{"formula": "Ba4SbBr3", "sg": "P2/c", "xc": "r2SCAN+rVV10", "average Bader volume of Ba [Å³]": 31.4, "average Bader volume of Sb [Å³]": 56.6, "average Bader volume of Br [Å³]": 40.5}
{"formula": "MgMnBr6", "sg": "P-31m", "xc": "r2SCAN+U+rVV10", "average Bader volume of Mg [Å³]": 5.7, "average Bader volume of Mn [Å³]": 9.7, "average Bader volume of Br [Å³]": 35.5}
{"formula": "barium tartrate (C₄H₄BaO₆)", "sg": "P2₁2₁2₁", "xc": "r2SCAN+rVV10", "average Bader volume of Ba [Å³]": 23.5, "average Bader volume of H [Å³]": 3.5, "average Bader volume of C [Å³]": 5.3, "average Bader volume of O [Å³]": 15.3}
{"formula": "Mg₂NbVO₆", "sg": "R3", "xc": "r2SCAN+U", "average Bader volume of Mg [Å³]": 4.7, "average Bader volume of Nb [Å³]": 8.9, "average Bader volume of V [Å³]": 8.0, "average Bader volume of O [Å³]": 13.2}